Calculated properties

Calculations on Si substituting for N (site 7 of 8) in YSc5In2N8 (R3m) (1 in 24) with r2SCAN meta-GGA yield a cell length a of 3.291 Å, a lattice parameter c of 64.54 Å, an average distance from the dopant site to its 6 nearest neighbors of 2.585 Å and a change in average atomic volume of 3.955 %.
With GGA-PBE, we obtain for Ag5W3 (Im-3m) a ΔEf of 1.05 eV atom⁻¹.